We ran r2SCAN meta-GGA on a (111)-oriented surface of Fe$_{2}$NiPd (P4/mmm) (top layer Fe$_{2}$NiPd, then Fe$_{2}$NiPd) and found that its sphere-integrated magnetisation of the outermost iron atoms is 3.23 μ_B, its sphere-integrated magnetisation of the outermost nickel atoms is 0.83 μ_B and its sphere-integrated magnetisation of the outermost palladium atoms is 0.31 μ_B.

When the (11-20) surface of MnInO3 (P63cm) (ending in Mn3O5 over O) is calculated with r2SCAN+U, the sphere-integrated magnetisation of the outermost manganese atoms is 3.19 μ_B.

When a (112)-oriented surface of Ti$_{2}$OF$_{5}$ (I4/mmm) (top layer half a plane of Ti$_{2}$F$_{2}$, then OF$_{3}$) is calculated with r2SCAN meta-GGA, the sphere-integrated magnetisation of the outermost titanium atoms is 0.07 μ_B.

When a (103)-oriented surface of T-lanthanum copper oxide (I4/mmm) (top layer half a plane of O, then O and La) is calculated with r2SCAN meta-GGA, the sphere-integrated magnetisation of the outermost copper atoms is 0.42 μ_B.